Simulation summary

Within PET-OMat-S (machine-learned potential), the (010) surface of Zr3RuW2Si3 in Amm2 (6.1 Å film) is found to have a surface energy of 2.47 J/m2.
The (0001) face of Ti3Pb in P6_3/mmc, no. 194 (4.7 Å thin film) was studied in r2SCAN meta-GGA, where its surface energy equals 1.45 J/m2.